Computed values

## rhodium aluminide [Pm-3m], Os in solid solution, chemical-potential range limited by precipitation of the pure elements or by vacancies forming spontaneously, without other compounds as competing phases
PBEsol on r²SCAN geometries results
remark: the same calculation in r2SCAN missed its lab check
equilibrium activation energy of diffusion by Rh vacancies, from its most stable site (Rh-rich): 6.59 eV
equilibrium activation energy of diffusion by Rh vacancies, from its most stable site (Al-rich): 4.66 eV

## RhSi [Pnma], dissolved Nb, rich limits set by the pure elements or spontaneous vacancies, ignoring other compounds
r2SCAN results
remark: this method missed its lab check; may not be converged with the cell's size; this route is in doubt
equilibrium activation energy of diffusion by Rh vacancies, from its most stable site (Rh-rich): 6.77 eV
equilibrium activation energy of diffusion by Rh vacancies, from its most stable site (Si-rich): 3.78 eV